Simulation summary

- monoclinic zirconium oxide(010) slab, 10.4 Å film: rigid-ion Morse (force field) surface energy 3.88 J/m2 [expt.: ZrO2 (monoclinic, P21/c): mean surface energy 1.9 J/m² (surface enthalpy, derived from experimental data)]